DFT results

## W (tungsten) [Pm-3n, No. 223], vacancy-mediated migration of Nb, on the W sublattice, in a pair with one W vacancy
DFT (r2SCAN) results
Bader charge of Nb (in the lowest state): 1.02 e
magnetic moment of Nb (in the lowest state): 0 μB
relaxation volume (in the lowest state): -4.6 Å³
shortest Nb-W distance (in the lowest state): 2.68 Å